First-principles data

According to PBEsol, BaCoO3 (space group Cmcm, #63) has a magnetization M of 0.21 μB per atom. At the HSE06+D3 level, a sheet of VSe2 (space group R3m) (1 layer) shows a magnetization M of 0.33 μB per atom. According to BEEF-vdW, the PdFeOTe (101) surface (space group P4/nmm, #129) (slab thickness = 7.0 Å) has a magnetization M of 0.79 μB per atom. According to HSE06, Co4V2Si3Ge (space group Amm2, #38) (remark: doubtful: the cells may be in different spin or electronic states, so their differences needn't come from the stated change) has a magnetization M of 0.61 μB per atom. At the r2SCAN level, the Co2PtNi2Al5 (101) surface (space group P4/mmm, #123) (slab thickness = 8.3 Å) shows a magnetization M of 0.18 μB per atom. According to optPBE-vdW, the EuPtGe3 (100) surface (space group I4mm, #107) (slab thickness = 8.9 Å) has a magnetization M of 1.36 μB per atom. At the PBEsol level, the NaCrF6 (001) surface (space group Fm-3m, #225) (slab thickness = 4.1 Å) shows a magnetization M of 0.12 μB per atom. According to PBEsol, the (10-10) surface of Sc3MnAl3Si2 (space group P-62m) (22.8 Å film) (remark: not the ground state) has a magnetization M of 0.13 μB per atom. According to BEEF-vdW, Co4Pd (space group P-3m1, #164) has a magnetization M of 1.40 μB per atom. At the LDA level, VSnPt2Se8 (space group C2/m) shows a magnetization M of 0.12 μB per atom. At the PBEsol+SOC level, Fe2NiPt (space group P4/mmm) shows a magnetization M of 1.59 μB per atom. At the r2SCAN level, the (010) surface of Co2Ag3Al3 (space group Cm) (7.2 Å film) shows a magnetization M of 0.40 μB per atom. According to PBEsol, Fe7Ir (space group I4/mmm) has a magnetization M of 2.16 μB per atom. According to r2SCAN, the Fe4Ni5 (010) surface (space group Immm, #71) (slab thickness = 13.2 Å) (remark: doubtful: a label or description may not fit the structure that was computed) has a magnetization M of 1.72 μB per atom. According to PBEsol, FeIr8 (space group I4/mmm, #139) has a magnetization M of 0.15 μB per atom. At the vdW-DF-cx level, a thin film exposing the (001) face of NiCu (thickness ≈ 8 Å, indexed as {10-11} in the underlying hexagonal cell, Co substituted for the outermost Cu) shows a magnetization M of 0.72 μB per atom. At the PBEsol level, Sc2Ti3Mn3P4 (space group Pmm2, #25) shows a magnetization M of 0.40 μB per atom. According to HSE03, the CoCuAl (100) surface (space group P21/m, #11) (slab thickness = 11.5 Å) has a magnetization M of 0.59 μB per atom. At the HSE06 level, the CaMnIrGe2 (100) surface (space group I-4m2, #119) (slab thickness = 8.0 Å) shows a magnetization M of 0.75 μB per atom. According to r2SCAN, the (11-20) surface of Nb2V2CN3 (space group P3m1) (5.8 Å film) has a magnetization M of 0.38 μB per atom. According to BEEF-vdW, the Mn3Co5Ni2 (110) surface (space group P4/mmm, #123) (slab thickness = 3.4 Å) (remark: not the ground state) has a magnetization M of 2.17 μB per atom. According to HSE06, the scheelite GdVO4 (001) surface (slab thickness = 5.6 Å) has a magnetization M of 1.17 μB per atom. According to PBEsol, RuRh4Ni (space group Pm, #6) has a magnetization M of 0.11 μB per atom. According to HSEsol, a thin film exposing the (100) face of MnCo4Ni4 (~11 Å thick, indexed on the ordered crystal's axes, outermost Ni replaced by Fe) has a magnetization M of 2.01 μB per atom.